Calculated properties

PBEsol ΔSCF on r²SCAN geometries run on A-La2O3, (Ge_La + V_O) complex, charge +1, on the O site with 4 La at 2.37 to 2.45 Å, atom: Ge with 3 O at 1.90 to 1.92 Å, part of the defect (remark: such values missed their lab check) finished: Ge 2p XPS chemical shift vs. Ge on the La site (q = +1) = -0.97 eV
r²SCAN ΔSCF run on zinc-blende SiGe [F-43m], Au on Si's site, an ordered alloy, charge -1, atom: Ge with 3 Si at 2.35 to 2.39 Å and 1 Au at 2.44 Å, 2.4 Å from the defect (remark: such values missed their lab check; the ground state's spin is unsure; one k-point can split like atoms by about 0.3 eV) finished: Ge 2p core-level binding energy shift from the defect-free crystal = -0.85 eV, Ge 2p initial-state CLS vs. defect-free bulk = -0.73 eV, core-hole screening component of the germanium 2p XPS chemical shift vs. the defect-free crystal = -0.12 eV
HSE06 ΔSCF on r²SCAN geometries run on AlN, (Ge_Al + Si_Al) complex, charge -2, atom: Ge with 3 N at 2.10 to 2.51 Å and 2 Al at 2.68 Å, part of the defect (remark: such values missed their lab check) finished: Ge 2p XPS chemical shift vs. Ge on the Al site (q = +1) = -4.73 eV
HSE06 ΔSCF on r²SCAN geometries run on monoclinic ZrO2 [P21/c], Ge on Zr's site next to Ge on Zr's site, charge -2, atom: Ge with 6 O at 1.86 to 2.25 Å, part of the defect (remark: such values missed their lab check) finished: Ge 2p XPS chemical shift vs. Ge on the Zr site (q = 0) = -0.42 eV
PBEsol ΔSCF on r²SCAN geometries run on cubic Y2O3, (Ca_Y + Ge_Y) complex, charge 0, on the Y site with 6 O at 2.25 to 2.33 Å, atom: Ge with 4 O at 1.80 to 1.82 Å, part of the defect (remark: such values missed their lab check) finished: Ge 2p XPS chemical shift vs. Ge on the Y site (q = +1) = -0.27 eV
PBEsol ΔSCF on HSE06 geometries run on pseudomorphic Si0.5Ge0.5 layer on the Si(001) substrate, Ge atom (bonded to 3 Si at 2.37 to 2.40 Å and 1 Ge at 2.44 Å; 3.9 Å from the defect's centre; 4.9 Å into the Si0.5Ge0.5 from the interface) at a Ge vacancy (charge 0; 2.1 Å into the Si0.5Ge0.5 from the interface) in a stack (remark: atoms' shifts narrowly missed their lab check; one small model of the interface) finished: Ge 2p BE shift (reference: mean line position inside defect-free Si0.5Ge0.5) = -0.13 eV, initial-state component of the Ge 2p binding-energy shift, referenced to the average peak position inside the pristine Si0.5Ge0.5 = -0.09 eV, screening contribution to the Ge 2p core-level shift, referenced to the average inside the Si0.5Ge0.5 without the defect = -0.04 eV
r²SCAN ΔSCF on HSE06 geometries run on SiO2-capped Si0.5Ge0.5(001) pseudomorphically strained to silicon, Ge atom (bonded to 2 Si at 2.36 to 2.37 Å and 2 Ge at 2.39 to 2.42 Å; 2.7 Å from the defect's centre; 7.8 Å into the Si0.5Ge0.5 from the interface) at interstitial H (charge -1; 7.9 Å into the Si0.5Ge0.5 from the interface) in a stack (remark: atoms' shifts narrowly missed their lab check; one small model of the interface; the alloy is an ordered stand-in) finished: Ge 2p BE shift (reference: mean line position inside defect-free Si0.5Ge0.5) = -0.50 eV